Formula  Case  Method  Remark  ΔE_rxn (species adsorbed separately) [eV]
Al(CH3)I2* → Al(CH3)I* + I* on Mo(111)  -  RPBE//rev-vdW-DF2  this method puts whole depositions too far uphill  -0.52
reaction Ru(cod)(CO)3* + O* → Ru(cyclo[CCH2CH2CHCHCH2CH2CH])(CO)3* + OH* on Ru(0001)  cod: 1,5-cyclooctadiene  r2SCAN+rVV10//rev-vdW-DF2  this method puts whole depositions too far uphill; a ligand is bound by another atom than usual  0.36